Formula  Symmetry  Functional  Mean atomic volume [Å³ per atom]
SrAg₂SnS₄  I222  GGA-PBEsol  23.1
Ba₂Ag₂AsSb  P6̄m2  GGA-PBEsol  28.6
Sc₃SiSe₂  Immm  r²SCAN  20.5
chromium monogermanide  P6/mmm  GGA-PBEsol  14.6
Cd₃ZnSSe₃  Amm2  B3PW91  26.7
Y3NiGa3Si2  P-62m  r2SCAN+rVV10  18.5
TaNbCr₂Mo₈  C2/m  GGA-PBEsol  15.0
SrHN  Pnma  r²SCAN  13.9